Simulation summary

According to rev-vdW-DF2, NH$_3$ adsorbed on the Mo(321) surface at an ethylbenzene precoverage of 1.2 nm⁻² (1.67 nm² cell, PhEt: ethylbenzene) has a d$_{min}$(N–Mo), adsorbate N to surface Mo of 2.29 Å and a longest N-H bond length in the adsorbate of 1.03 Å.